Q: What does transition-state theory on HSE06-D3(BJ)//r2SCAN+rVV10 give for the reaction O-WF5* + N2H4 → O-WF4(NHNH2)* + HF (co-reactant's ligand exchange; following O-H* + WF6 → O-WF5* + HF; the grafted W is bonded to one O of the surface) on alpha-cristobalite SiO2 (101) surface, single silanol coverage 4.9 /nm² (lateral cell area of 1.63 nm²) (remark: r2SCAN+rVV10 missed its lab check on barriers; a higher saddle may lie on the way; a lower path may exist)?
A: The log10 k_ads→TS (k in s⁻¹) at 300 °C is -0.1 and the log10 k_ads→TS (k in s⁻¹) at 400 °C is 1.5.